Simulation summary

## ilmenite-type zinc metagermanate in R-3
r²SCAN results
density: 6.27 g/cm³
energy above competing phases: 16 meV/atom
cohesive energy: 4.53 eV/atom

## Ag4CuI5 in P-1
r2SCAN+rVV10 results
density: 6.06 g/cm³
energy above competing phases: 15 meV/atom
cohesive energy: 2.65 eV/atom
measured: Ag0.8Cu0.2I (alloy, miersite, F-43m): density 5.64 g/cm³ (natural mineral, pycnometer)

## In2Ge3SiS2 in P3m1
r2SCAN+rVV10 results
density: 4.61 g/cm³
energy above competing phases: 29 meV/atom
cohesive energy: 3.88 eV/atom

## RhIrS3 in R-3
r2SCAN+rVV10 results
density: 8.01 g/cm³
energy above competing phases: 3 meV/atom
cohesive energy: 5.11 eV/atom

## YMg5Pd in Cmcm
r²SCAN results
density: 3.41 g/cm³
cohesive energy: 2.71 eV/atom
states at Fermi level: 0.378 per eV per atom

## Sc2ZrN3 in Immm
r²SCAN results
density: 5.33 g/cm³
energy above competing phases: 2 meV/atom
cohesive energy: 6.83 eV/atom
states at Fermi level: 0.19 per eV per atom

## TlNbI3Br3 in R3
vdW-DF-cx results
density: 5.22 g/cm³
energy above competing phases: 26 meV/atom

## Ni2Be3Si in P3m1
r²SCAN results
density: 5.17 g/cm³
energy above competing phases: 64 meV/atom
cohesive energy: 4.55 eV/atom
states at Fermi level: 0.24 per eV per atom